First-principles data

We ran HSE06 hybrid DFT on a Fe interstitial (Fe<sub>i</sub>) in alpha-aluminum(III) oxide (remark: a lower state may be missing; a charge may not be stable; the carriers may be the host's own; this method missed its lab check) and found that its q<sub>max</sub> (stable charge states) is 4 e.